DFT results

We ran HISS+SOC on a (010)-oriented Cd2HgO3 surface (space group Imm2) (film 16.2 angstroms in thickness) and found that its computed band gap is 1.30 eV.
When neutral V_Mn in MnCoGa2 (space group I4/mmm) (32-site supercell) is calculated with r²SCAN (remark: doubtful: it relaxed to a cell whose proportions differ from the given one's by over 8%), the density of states within about 0.4 eV of the Fermi level is 0.438 states/eV per atom, the spin polarisation near the Fermi level is -0.68 %, the net spin moment of the cell is 4.013 μB and the largest spin moment on one atom is 3.622 μB.
We ran r²SCAN on Ca5InSi2 (space group Fmmm) and found that its lattice constant a is 11.02 Å, its lattice constant b is 11.02 Å and its lattice constant c is 15.25 Å.
When Cl substituting for S (site 3 of 3) in TiSn3S7Se (space group R3m) (1 in 14) is calculated with r²SCAN, the substitution energy is -0.69 eV.
We ran SOGGA11 on Ni4Zn (space group R-3m) and found that its density of states within about 0.4 eV of the Fermi level is 1.381 states/eV per atom, its spin polarisation near the Fermi level is -36.00 % and its largest spin moment on one atom is 0.533 μB.
We ran HSE06 on neutral V_Al (site 3 of 3) in MgY2Pd3Al4 (space group P-4m2) (30-site supercell) and found that its density of states within about 0.4 eV of the Fermi level is 0.484 states/eV per atom.
When neutral In_P (next to 2 Al and 2 In) in In2Al2N3P (space group Pm) (32-atom simulation cell, with respect to the elemental phases) is calculated with MACE-MPA-0 (machine-learned potential), the formation energy is 1.86 eV.
We ran DD-r2SCANH on Cd2SSe (space group I-42d) and found that its computed band gap is 1.98 eV.
We ran PBEsol on a (11-20)-oriented film of LaFe2Si (about 8 Å thick, orientation given in the ordered crystal's axes, with manganese in place of the outermost iron) and found that its mean distance to the nearest neighbour is 2.456 Å, its height between the outermost atoms is 6.172 Å and its distance from a replaced site to the nearest atom of the rest of the film is 2.356 Å.
When Bi_Ge in La4GeAs2 (space group I-42d) (1 in every 4 substituted) is calculated with LDA, the density of states within about 0.4 eV of the Fermi level is 0.784 states/eV per atom.
We ran r²SCAN on Co6Ge2Si (space group P-62m) and found that its volume is 11.3 Å³/atom.
When neutral V_As in GaBAs2 (space group I-42d) (64-atom simulation cell, with respect to the elemental phases) is calculated with r2SCAN+D3(BJ)-ATM, the formation energy is 3.83 eV.
We ran PET-OMAD-S (machine-learned potential) on a neutral Cd vacancy (site 3 of 3) in Cd3Zn2S4Te (space group Imm2) (30-atom cell, from the pure elements) and found that its formation energy is 3.54 eV.
We ran HSE06 on In_La (site 1 of 4) in H-type La2Si2O7 (space group P-1) (1 in every 8 substituted) and found that its substitution energy is 6.81 eV.
We ran rev-vdW-DF2 on As4S3Te3 (space group Cm) and found that its volume is 24.6 Å³/atom.
We ran r²SCAN on neutral V_S (6-fold site) in LaScNiS3 (space group P2_1/m) (24-site supercell) and found that its computed gap between filled and empty levels is 0.000 eV.